At the r2SCAN meta-GGA level, amorphous AlZnPBOx (Al:Zn:P:B = 32:25:23:20) (remark: a learned potential made the glass) shows a low-frequency dielectric constant of 6.61.

At the r2SCAN with HSE06's shift level, amorphous As–Sb–Te (34 at.% As, 33 at.% Sb and 33 at.% Te) (remark: a learned potential made the glass) shows a n (λ = 1550 nm) of 5.132.